{"formula": "AgNCO", "sg": "P2_1/m, No. 11", "case": "-1.5% [100] uniaxial strain", "xc": "r²SCAN+D3(BJ)", "energy relative to the unstrained cell [meV/atom]": 0.286, "uniaxial stress, positive in tension [GPa]": -0.428}
{"formula": "CaTlSCl", "sg": "R3m", "xc": "LDA", "elastic constant C13 [GPa]": 27.85, "elastic constant C33 [GPa]": 55.16, "elastic constant C44 [GPa]": 17.27, "Poisson's ratio (Hill average)": 0.310}
{"formula": "AlCuNi", "sg": "Cmcm, No. 63", "case": "ε_biax = -1.2% in the (010) plane", "xc": "PBEsol", "remark": "without LO-TO splitting", "highest zone-center phonon [cm⁻¹]": 361}
{"formula": "Zn2CdRbCsO4", "sg": "Cm, No. 8", "xc": "MACE-MPA-0+D3(BJ) (machine-learned potential)", "volume [Å³ per atom]": 17.0}
{"formula": "AuCo3Ca2", "sg": "R-3m, No. 166", "xc": "PBEsol", "density of states within about 0.2 eV of the Fermi level [states/eV per atom]": 0.826, "spin polarisation near the Fermi level [%]": -55.27, "largest spin moment on one atom [μB]": 1.391}
{"formula": "AlBP2", "sg": "P-4m2, No. 115", "xc": "r2SCAN", "electron effective mass [electron masses]": 0.44}
{"formula": "Cu2BeCl4", "sg": "I-42m, No. 121", "case": "at a pressure of 4 GPa", "xc": "r2SCAN", "remark": "without LO-TO splitting", "highest zone-center phonon [cm⁻¹]": 560}
{"formula": "Sc2Ru2Al", "sg": "Immm", "xc": "r2SCAN", "remark": "without LO-TO splitting", "highest zone-center phonon [cm⁻¹]": 365}
{"formula": "RhVNb2", "sg": "P4/mmm, No. 123", "xc": "PET-OMat-S (machine-learned potential)", "formation energy [eV per atom]": -0.23}
{"formula": "Rb2SbF5", "sg": "Cmcm", "xc": "LDA", "remark": "doubtful: it includes the strain energy of another functional's geometry", "formation energy [eV per atom]": -2.81}
{"formula": "CsRbCaThSe4", "sg": "P2/m", "xc": "PBEsol", "transverse speed of sound in a polycrystal [km/s]": 1.945, "elastic Debye temperature [K]": 201.8}
{"formula": "CdPb4STe4", "sg": "R3m, No. 160", "xc": "mTASK", "computed smallest direct gap [eV]": 1.625}
{"formula": "SnAu2Zn", "sg": "Fm-3m, No. 225", "xc": "HISS+SOC", "lowest optical phonon at the zone centre (negative if imaginary) [cm⁻¹]": 55.27}
{"formula": "Mo3NbSe8", "sg": "P-6m2, No. 187", "xc": "LDA", "density of states within about 0.4 eV of the Fermi level [states/eV per atom]": 0.234}
{"formula": "LaCN2F", "sg": "Cmcm, No. 63", "xc": "r2SCAN", "elastic Debye temperature [K]": 411.3}
{"formula": "BaAl2O4", "sg": "P6322", "case": "-0.75% uniaxial strain along [1-100]", "xc": "B3LYP+SOC", "computed band gap [eV]": 5.91, "experiment": "unstrained BaAl2O4 (P63): band gap = 5.8 eV (approximate)"}
{"formula": "CdKSbBrCl5", "sg": "P1, No. 1", "xc": "SG4", "mean electronic relative permittivity": 3.342, "long-wavelength refractive index (mean over directions)": 1.828}
{"formula": "CsNaMg2As2", "sg": "P4mm", "xc": "WC", "hole mass (harmonic mean over directions) [m_e]": 0.576}
{"formula": "ordered PbZr0.5Ti0.5O3", "sg": "Cm, No. 8", "xc": "MACE-MPA-0 (machine-learned potential)", "bulk modulus [GPa]": 96, "experiment": "PbZr0.5Ti0.5O3 (alloy): bulk modulus = 76 GPa (ceramic, sample possibly porous)"}
{"formula": "ordered In0.5Ga0.5P0.5Sb0.5", "sg": "R3m, No. 160", "case": "+3.6% [0001] uniaxial strain", "xc": "r2SCAN", "lattice constant a [Å]": 4.222, "lattice constant c [Å]": 43.47, "density [g/cm³]": 5.009, "mean distance to the nearest neighbour [Å]": 2.599, "shortest distance from Ga to its first shell of neighbours [Å]": 2.540, "longest distance from Ga to its first shell of neighbours [Å]": 2.729}
{"formula": "InB4N3As2", "sg": "R3m, No. 160", "xc": "vdW-DF2", "formation energy [eV per atom]": 0.22}
{"formula": "HfCdN2", "sg": "I4_1/amd, No. 141", "xc": "SG4", "electron effective mass [electron masses]": 0.21}
{"formula": "CsIO3", "sg": "R3m, No. 160", "xc": "PET-OMAD-S (machine-learned potential)", "remark": "without LO-TO splitting", "highest zone-center phonon [cm⁻¹]": 691}
{"formula": "In4As2NP", "sg": "Cm, No. 8", "case": "at a pressure of 1 GPa", "xc": "PET-MAD-S 1.6 (machine-learned potential)", "remark": "without LO-TO splitting", "highest zone-center phonon [cm⁻¹]": 460}
{"formula": "Al6Cu2RhPt3", "sg": "I4mm, No. 107", "case": "ε_biax = -1% in the (001) plane", "xc": "HSE06", "density of states within about 0.4 eV of the Fermi level [states/eV per atom]": 0.272, "energy relative to the unstrained cell [meV/atom]": 1.771, "mean in-plane stress, positive in tension [GPa]": -2.017}
{"formula": "ordered Hg0.75Zn0.25S0.5Te0.5", "sg": "Pmm2, No. 25", "case": "+2.4% equibiaxial strain in (001), other strain components zero", "xc": "r²SCAN+D3(BJ)", "energy relative to the unstrained cell [meV/atom]": 11.01, "mean in-plane stress, positive in tension [GPa]": 2.468}
{"formula": "K2CsCl3", "sg": "P-3m1, No. 164", "case": "in the CsK2Br3 lattice", "xc": "HSE06", "mean distance to the nearest neighbour [Å]": 3.415, "mean distance from the Cl site to its 6 nearest neighbours [Å]": 3.450}
{"formula": "CuAu2Mg3", "sg": "Cmmm, No. 65", "xc": "HSEsol", "lowest optical phonon at the zone centre (negative if imaginary) [cm⁻¹]": 42.93}
{"formula": "SrAu4In", "sg": "F-43m", "xc": "HISS+SOC", "density of states within about 0.2 eV of the Fermi level [states/eV per atom]": 0.476}
{"formula": "ordered In0.2Ga0.4Al0.4As", "sg": "Cm, No. 8", "xc": "PBEsol", "volume [Å³ per atom]": 23.7}
{"formula": "CuAuRb2Se2", "sg": "C2/m, No. 12", "case": "-1% [100] uniaxial strain", "xc": "HSE06", "computed band gap [eV]": 2.34}
{"formula": "Al2Pt2Ir", "sg": "C2/m, No. 12", "xc": "AM05", "density of states within about 0.4 eV of the Fermi level [states/eV per atom]": 0.240}